When HgGeF6 (space group R-3) is calculated with DFT-r2SCAN, the mean Bader effective charge QB of Hg is 1.45 e, the mean Bader effective charge QB of Ge is 2.81 e and the mean Bader effective charge QB of F is -0.71 e. When Fe4MnBi5O15 (space group P1) is calculated with r2SCAN+U, the mean Bader effective charge QB of Bi is 1.95 e, the mean Bader effective charge QB of Mn is 1.83 e, the mean Bader effective charge QB of Fe is 1.89 e and the mean Bader effective charge QB of O is -1.28 e. When monoclinic MnZnLa2O6 is calculated with r2SCAN+U, the mean Bader effective charge QB of La is 2.16 e, the mean Bader effective charge QB of Zn is 1.39 e, the mean Bader effective charge QB of Mn is 1.98 e and the mean Bader effective charge QB of O is -1.28 e. We ran r2SCAN+rVV10 on Ca(H2PO4)2·H2O (space group P-1) and found that its mean Bader effective charge QB of Ca is 1.68 e, its mean Bader effective charge QB of H is 0.66 e, its mean Bader effective charge QB of P is 3.88 e and its mean Bader effective charge QB of O is -1.49 e.